C5Hf4Zr (space group I4/m), (110) facet, 5.2-Å-thick slab
functional: DFT (r2SCAN)
calculated energy band gap: 0.00 eV

CsSe3 (space group P-1)
functional: hybrid DFT (HSE06)
calculated energy band gap: 2.00 eV